{"formula": "trigonal potassium hexahydridosilicate", "xc": "r2SCAN", "ΔHf [eV/atom]": -0.23}
{"formula": "Bi3SbS2Se2Te2", "sg": "Cm, No. 8", "xc": "rev-vdW-DF2", "ΔHf [eV/atom]": -0.35}
{"formula": "CsSe3", "sg": "P-1, No. 2", "xc": "MS-B86bl", "remark": "doubtful: it includes the strain energy of another functional's geometry", "ΔHf [eV/atom]": -0.55}
{"formula": "TiV3N4", "sg": "Pm-3m, No. 221", "xc": "SevenNet-l3i5 (machine-learned potential)", "ΔHf [eV/atom]": -1.18}
{"formula": "Ta3Nb2W5", "sg": "P2/m", "xc": "r2SCAN", "ΔHf [eV/atom]": -0.06}
{"formula": "TiPdP", "sg": "Pnma, No. 62", "xc": "PBEsol", "ΔHf [eV/atom]": -1.03}
{"formula": "Pb3CdSeTe3", "sg": "Cm, No. 8", "xc": "SevenNet-l3i5 (machine-learned potential)", "ΔHf [eV/atom]": -0.42}
{"formula": "Cs2LiAlH6", "sg": "Fm-3m, No. 225", "xc": "PBEsol", "ΔHf [eV/atom]": -0.27}